r²SCAN+rVV10 predicts that EuMn2O8 (space group P-3m1) has a layer net moment of 7 μB per formula unit, a layer thickness between outermost nuclei of 6.80 Å, a layer strain when freed of -0.9 %, a layer spacing in the crystal of 4.90 Å and a shortest contact between layers of 3.03 Å.
r²SCAN+U+rVV10 predicts that MgCr2F12 (space group P-1) has a layer net moment of 2 μB per formula unit, a layer thickness between outermost nuclei of 6.56 Å, a layer spacing in the crystal of 8.80 Å and a shortest contact between layers of 2.74 Å.